Calculated properties

| formula | case | theory | remark | ⁶⁹Ga isotropic hyperfine coupling constant [MHz] | smallest-magnitude ⁶⁹Ga A-tensor principal value [MHz] | ⁶⁹Ga HFC tensor principal value of intermediate magnitude [MHz] | largest-magnitude principal value of the ⁶⁹Ga hyperfine tensor [MHz] |
|---|---|---|---|---|---|---|---|
| amorphous In-Ga mixed oxide with a molar In-to-Ga ratio of 1:2 | Ga atom (neighbours O at 1.81, 1.88 and 2.11 Å; H at 1.63 Å; nearest metal Ga at 2.63 Å; 1.62 Å from the defect) at an O vacancy holding one H (charge 0; as H on metal; the missing O was bonded to 3 Ga; nearest metals Ga at 1.6 Å, Ga at 1.9 Å, Ga at 2.3 Å, In at 3.3 Å and In at 3.7 Å) | LAK on r²SCAN geometries | not checked against measurements; a learned potential made the glass; it may ionize in a larger cell; the isotropic part lacks core polarization; this form is never the stable one in HSE06 | 235 | 196 | 202 | 308 |
| amorphous-phase Ga2O3 | Ga atom (neighbours O at 1.82, 1.84, 1.85 and 1.91 Å; nearest metal Ga at 2.89 Å; 3.97 Å from the defect) at an O vacancy holding one H (charge 0; as H on metal; the missing O was bonded to 3 Ga; nearest metals Ga at 1.8 Å, Ga at 2.3 Å, Ga at 2.8 Å, Ga at 3.1 Å and Ga at 3.6 Å) | r²SCAN | not checked against measurements; a learned potential made the glass; this method's Ga and In couplings were 30 to 70% too small in two measured radicals; the isotropic part lacks core polarization; this form is never the stable one in HSE06 | 256 | 248 | 248 | 272 |